## Mo3Sb7 (Im-3m), under uniaxial strain of -1% in the [001] direction
PET-OMat-S (machine-learned potential) results
strain-induced change in total energy: 0.938 meV/atom
longitudinal stress in uniaxial tension (+) or compression (−): -1.345 GPa